At the r2SCAN+rVV10 with HSE06 band edges level, R-3m Bi(01-12) on Cmc21 Si2N2O(010) (remark: this method failed a lab check: a barrier's change between two metals on one substrate) shows a φ<sub>Bn</sub> of 4.51 eV and a φ<sub>Bp</sub> of 2.14 eV.
According to r2SCAN with HSE06 band edges, the Hf/GaSb(110) interface (remark: this method failed a lab check: a barrier's change between two contacts on one III–V crystal; this method failed a lab check: a barrier's change between two nitrides or other such compounds on Si or Ge) has a φ<sub>Bn</sub> of 0.27 eV and a φ<sub>Bp</sub> of 0.27 eV.